Simulation summary

rhombohedral KLaSTe (R3m) | r²SCAN+rVV10 | mean Bader effective charge QB of K 0.80 e | mean Bader effective charge QB of La 1.83 e | mean Bader effective charge QB of Te -1.25 e | mean Bader effective charge QB of S -1.38 e
orthorhombic GeHgSe4Sr (Ama2) | r²SCAN+rVV10 | Hg 5d orbital occupancy per atom 10 | Hg 5d-band center vs. VBM (occupied states) -6.44 eV | Ge 4s orbital occupancy per atom 1.3 | Ge 4s-band center vs. VBM (occupied states) -9.65 eV | Ge 4p orbital occupancy per atom 2.3 | Se 4p orbital occupancy per atom 4.8
tetragonal AuBa4O (I41/a) | r2SCAN | size of the O NMR quadrupolar coupling CQ 0.328 MHz | highest ν_NQR(O) 0.099 MHz
monoclinic Br5CLa3 (C2/c) | HSE06 | calculated bandgap energy 3.01 eV
Ca6Ge2ON (Fm-3m) | r2SCAN | average Bader volume per Ca atom 14.3 Å³ | average Bader volume per Ge atom 46.9 Å³ | average Bader volume per O atom 15.9 Å³ | average Bader volume per N atom 18.2 Å³
RbAgCoCl6 (C2) | r²SCAN+U+rVV10 shifted to the HSE06 gap | refractive index n (λ → ∞) 2.13 | ε∞ 4.53 | n at 589 nm 2.88 | long-wavelength Δn 0.212 | birefringence at 589 nm 1.102 | E_onset (direct absorption, α = 1/μm) 1.59 eV
orthorhombic C6GdN9 (Cmcm) | r2SCAN | electron DOS effective mass 18 m_e | NC (300 K) 1.9e+21 per cm³ | gap to the next-higher conduction band in the same spin channel 0.00 eV | energy of the opposite-spin conduction band minimum above the CBM 0.20 eV | effective mass of holes 6.8 m_e | density of states effective mass of holes 6.2 m_e
triclinic C7H10OS4Si (P-1) | r²SCAN+rVV10 | average Bader volume per H atom 6.7 Å³ | average Bader volume per Si atom 4.5 Å³ | average Bader volume per C atom 11.7 Å³ | average Bader volume per O atom 18.0 Å³ | average Bader volume per S atom 25.4 Å³
cubic HPaRh3 (Pm-3m) | r2SCAN | real part ε1 of the complex permittivity for 633 nm light 9.0 | imaginary part of the dielectric function at 633 nm 11
tetragonal Cu5Mg4Sc (P4/mmm) | r2SCAN | shortest Mg–Cu bond length 2.69 angstrom | shortest Sc–Cu bond length 2.77 angstrom
monoclinic Ir3Rh3V2 (Pm) | r2SCAN | average volume per atom 13.6 Å³ per atom
triclinic C8H17NO8 (P-1) | HSE06 | calculated bandgap energy 6.14 eV
monoclinic As2La6Sb3Se (C2/m) | r²SCAN+rVV10 | N_4p(EF) of Se in states/(eV·Se atom) 0.033
PtCu2 (C2/m) | r2SCAN | Pt 5d orbital occupancy per atom 9.2 | platinum 5d band centre (filled states only, Fermi level at zero) -3.10 eV | Cu 3d orbital occupancy per atom 9.8 | copper 3d band centre (filled states only, Fermi level at zero) -2.50 eV
rhombohedral CoLa2Sr (R-3m) | r2SCAN | mean Bader effective charge QB of Sr 0.20 e | mean Bader effective charge QB of La 0.67 e | mean Bader effective charge QB of Co -1.54 e
tetragonal CaO8PaV2 (I-4m2) | r2SCAN | Fermi-level DOS including spin-orbit effects 0.34 per eV per atom
orthorhombic AlBa2CaSn2 (Ibam) | r2SCAN | average Bader volume per Ba atom 34.1 Å³ | average Bader volume per Ca atom 16.1 Å³ | average Bader volume per Al atom 21.4 Å³ | average Bader volume per Sn atom 52.3 Å³
orthorhombic S2Sc4Si (Cmcm) | r2SCAN (remark: metallic, and in good metals electrons carry most of the heat) | Pugh ratio (K/G) 1.83 | compressional wave velocity 7.01 km s⁻¹ | transverse sound velocity 3.94 km s⁻¹ | average elastic wave velocity vm 4.39 km s⁻¹ | θ_Debye 487 K | κL,min 1.2 W m⁻¹ K⁻¹
monoclinic Au11BaNi (C2/m) | r2SCAN | Ba 5p orbital occupancy per atom 6.0 | barium 5p band centre (filled states only, Fermi level at zero) -13.34 eV | Ni 3d orbital occupancy per atom 8.9 | nickel 3d band centre (filled states only, Fermi level at zero) -1.22 eV | Au 5d orbital occupancy per atom 9.8 | gold 5d band centre (filled states only, Fermi level at zero) -4.23 eV
orthorhombic Al5CuFeLa (Imm2) | r2SCAN | net magnetization 0.00 μB/atom
rhombohedral Ca2Cu3Ir (R-3m) | r2SCAN | unscreened Drude plasma frequency ħω_p 3.81 eV | minimum Drude plasma frequency over polarization directions 3.65 eV | lowest plasmon energy ħω_pl 6.62 eV | plasmonic figure of merit −ε′/ε″ at 633 nm 0.16 | percentage of solar radiation absorbed by an opaque slab 40 % | luminous transmittance of a 10 nm thick film 22 %
tetragonal AgF6V (P42/mcm) | r2SCAN (remark: elastically unstable) | mass density 4.32 g/cm³
triclinic C28H22Cl2CuN6O2S2 (P-1) | r²SCAN+rVV10 | net magnetization 0.02 μB/atom
monoclinic O6Pm2RhSc (P21/c) | HSE06 (remark: 4f levels left out) | calculated Eg^dir 3.68 eV